GGA-PBEsol gives a neutral Ga vacancy in GaVC2 (R3m) (28-atom cell, from the pure elements) a formation energy of 5.80 eV.
GGA-PBE gives neutral Sc on the In site in ScInGaAlN4 (No. 10) (32-atom cell, from the pure elements) (remark: doubtful: it includes the strain energy of another functional's geometry) a formation energy of -4.95 eV.